DFT results

ordered ZnS₀.₇₅Se₀.₂₅ (space group P3m1) was studied in revPBE+D3, where its E_form equals -0.87 eV atom⁻¹.
Within r²SCAN, beta-quartz SiO₂ (remark: doubtful: it includes the strain energy of another functional's geometry) is found to have a ΔE relative to P3221 of 13.82 meV/atom.
Within GGA-PBE, LiMg₆FeO₈ (space group P4/mmm) is found to have a near-Fermi-level density of states (DOS, window half-width ≈ 0.4 eV) of 0.171 states/eV per atom, a degree of spin polarisation around E_F of -37.35 % and a maximum atom-resolved spin moment of 3.095 μB.
Within GGA-PBE, a nanosheet of HfSe₂ is found to have a direction-averaged hole mass m_h (harmonic mean) of 0.181 m₀.
HfZrO4 (space group Pmmn) (+2% uniaxial strain along [010]) was studied in GGA-PBE, where its largest Zr–ligand distance in the first coordination shell equals 2.095 Å and its average transverse strain equals -0.645 %.
Within GGA-PBEsol, ordered Zr₀.₄Ti₀.₆N (space group R3̄m) (-1.5% equibiaxial strain in (0001)) is found to have a near-Fermi-level density of states (DOS, window half-width ≈ 0.2 eV) of 0.384 states/eV per atom, an elastic strain energy of 7.116 meV/atom and a ⟨σ_∥⟩ (tension positive) of -7.311 GPa.
moschelite (HgI) (space group I4/mmm) was studied in rev-vdW-DF2, where its lowest Γ-point phonon frequency excluding acoustic modes (imaginary reported as negative) equals 26.38 cm⁻¹.
Within DFT-LDA, Sc₂HgS₂Te₂ (space group R3m) is found to have an average volume per atom of 27.2 Å³ per atom.
Within CHGNet 0.3.0 (machine-learned potential), Zr₄WC₅ (space group R3̄m) (uniaxially strained by +2.4% along [0001]) is found to have an average volume per atom of 12.6 Å³ per atom.
Within GGA-PBEsol, ordered Ga₀.₅Sc₀.₅N (space group P4̄m2) is found to have a low-frequency dielectric constant of 12.3.
A nanosheet of ordered Hf₀.₅Zr₀.₅Se₃ (ε_biax = +3% in plane) was studied in r²SCAN (remark: doubtful), where its VBM depth below vacuum equals 5.67 eV.
Within GGA-PBEsol, ordered HgSe₀.₄Te₀.₆ (space group R3m) (+3% equibiaxial strain in (001)) (remark: doubtful: the gap is so narrow that the bands may be crossed or inverted) is found to have a theoretical E_g^dir of 0.031 eV.
Within WC, CoTi (space group Pm3̄m) is found to have a near-Fermi-level density of states (DOS, window half-width ≈ 0.2 eV) of 1.114 states/eV per atom, a Fermi-surface average of v_F of 3.261 10⁵ m/s, a degree of spin polarisation around E_F of 11.67 % and a maximum atom-resolved spin moment of 0.684 μB.
Within PBE+U, Gd3Ni7BC (space group P63/mmc) is found to have an average volume per atom of 13.5 Å³ per atom.
Within HSE, BiVO₄ (space group Pbcn) is found to have a theoretical E_g^dir of 3.814 eV.
Within GGA-PBE, Fe₂Ga (space group Cmmm) (remark: doubtful: it includes the strain energy of another functional's geometry) is found to have an E_form of 0.04 eV atom⁻¹.
Within GGA-PBE, Hf₂N₂O (space group Imm2) is found to have a volumetric mass density of 6.503 g cm⁻³, an average nearest-neighbour interatomic distance of 1.989 Å, a cell parameter a of 3.534 Å, a b-axis lattice constant of 10.65 Å, a c of 5.438 Å and a mean Hf-site bond distance (CN = 4) of 2.030 Å.
AgO (space group P4₂/mmc) (+1.5% equibiaxial strain in (001)) was studied in r²SCAN (remark: without LO-TO splitting), where its top zone-centre optical mode equals 462 cm⁻¹.
Within vdW-DF-C09, 1T-NbTe₂ (space group P3̄m1) is found to have a near-Fermi-level density of states (DOS, window half-width ≈ 0.2 eV) of 0.673 states/eV per atom and a Fermi-surface average of v_F of 4.387 10⁵ m/s.
MgCuO₂ (space group P6̄m2) was studied in GGA-PBEsol, where its volumetric mass density equals 4.570 g cm⁻³, its average nearest-neighbour interatomic distance equals 2.019 Å, its cell parameter a equals 3.497 Å, its c equals 4.112 Å and its mean Cu-site bond distance (CN = 4) equals 2.028 Å.
Within GFN1-xTB (tight binding), 3C-SiC (space group F-43m) (+1.5% biaxial strain in the (111) plane) is found to have a m_e* of 0.43 m₀. In experiments on unstrained SiC (zincblende, F-43m), the electron mass is 0.31 m_e.
Within DFT-LDA, rocksalt NbC (-0.8% equibiaxial strain in (001)) is found to have a near-Fermi-level density of states (DOS, window half-width ≈ 0.2 eV) of 0.352 states/eV per atom, a Fermi-surface average of v_F of 8.318 10⁵ m/s, an elastic strain energy of 3.780 meV/atom and a ⟨σ_∥⟩ (tension positive) of -6.918 GPa.
Within PET-OMAD-S (machine-learned potential), Sr2H2ClBr (space group P4mm) (at 8 GPa) is found to have an average volume per atom of 17.1 Å³ per atom.
Within MACE-MPA-0 (machine-learned potential), CdMnSeTe (space group P3m1) is found to have a bulk modulus K of 37 GPa.